* 4H-SiC (space group P63mc), C on Si's site next to S on C's site, 4H polytype, charge +1, Cs symmetry: PBEsol at r²SCAN's lattice ⟨d(C–C)⟩ over 3 C neighbors of the defect C 1.563 Å